Calculated properties

Formula & Symmetry & Case & Theory & Result \\
\hline
intermetallic Rh6CoNiAl8 & I4/mmm & (001) plane strained biaxially by +1.5% & r2SCAN+rVV10 & cell volume per atom 13.0 Å³ per atom \\
ordered Si0.5Ge0.25Sn0.25 & Pmm2 & (001) plane strained biaxially by +3% & PET-OMAD-S (machine-learned potential) & frequency of the lowest Γ-point optical mode (negative values denote imaginary frequencies) 75.95 cm^-1 \\